- Ni$_3$Mg$_4$(001) surface [C2/m, no. 12], film thickness 5.3 Å: r2SCAN theoretical band gap 0.00 eV
- ordered Sc$_{0.5}$In$_{0.5}$N [C2/m, no. 12]: PBE theoretical band gap 1.48 eV